Calculated properties

1. Rb₃Cu₃As₂ (R-3m, rhombohedral), temperature: 600: self-consistent phonons (a learned potential corrected by PBEsol, on DFT's structure as the potential relaxed it when warm) static ω_min in the superlattice (600 K, SCPH, PBEsol-corrected MLIP) 18 cm⁻¹, lowest static phonon frequency among modes that double the unit cell at 600 K from SCPH using a potential corrected to PBEsol 27 cm⁻¹, static frequency of the lowest zone-center optical phonon at 600 K (SCPH, PBEsol-corrected potential) 47 cm⁻¹, static frequency of the lowest zone-centre optic mode, provided it is polar, at 600 K from SCPH using a potential corrected to PBEsol 47 cm⁻¹, anharmonicity score σ^A at T = 600 K from SCPH using an ML potential corrected to PBEsol 0.41, SCPH volume V at T = 600 K using an interatomic potential corrected to PBEsol 27.60 Å3/atom